Q: What does hybrid DFT (HSE06) give for a neutral Ir-on-In antisite in ZrIr2In (P4/mmm) (32-atom cell, from the pure elements) (remark: doubtful: it includes the strain energy of another functional's geometry)?
A: The defect formation energy is -1.0 eV.

Task: estimate the WC result for SrLi2PH (Cmcm).
Answer: shear modulus (Hill average) 33.49 GPa, Young's modulus (Hill average) 79.73 GPa, Poisson's ratio (Hill average) 0.190, longitudinal speed of sound in a polycrystal 5.619 km/s, transverse speed of sound in a polycrystal 3.475 km/s and elastic Debye temperature 453.0 K